formula & symmetry & case & method & result \\
\hline
(1 0 0) orthorhombic Si2CGe surface & Pmn21 & 10.0 Å thick film & optB88-vdW & ionization potential (IP) 5.05 eV \\
Ga2NP & R3m & S substituting for N, 1 in 7 & PBEsol & a-axis lattice constant 3.588 Å; cell parameter along the c axis 17.51 Å; avg. dopant–NN distance (4 neighbors) 2.460 Å; relative change in volume per atom 4.663 % \\
Ga3AlP4 & P3m1 & neutral P vacancy (site 3 of 4), 32-atom cell, from the pure elements & MACE-MPA-0 (machine-learned potential) & E_form 2.92 eV \\
iridium(IV) oxide (IrO2) & - & (100) film, ~11 Å thick, outermost O replaced by Se & PBEsol & average nearest-neighbour interatomic distance 2.010 Å; vertical height h between the lowest and highest atoms 12.06 Å; first-neighbor distance from a substitutional site to the film's host atoms 2.301 Å \\